r²SCAN run on MnV3N [Pm-3m] finished: net magnetic moment = 0.08 μB per atom
r²SCAN run on Co5Be4Si [P4/m] finished: density = 6.75 g/cm³, cohesive energy = 4.67 eV/atom, states at Fermi level = 0.38 per eV per atom
GGA-PBE run on TmIrPtSi2 [P4/nmm] finished: shear modulus = 69 GPa, Young's modulus = 182 GPa
r2SCAN+rVV10 run on Hg5Ga2Br8 [P-1] finished: net magnetic moment = 0.00 μB per atom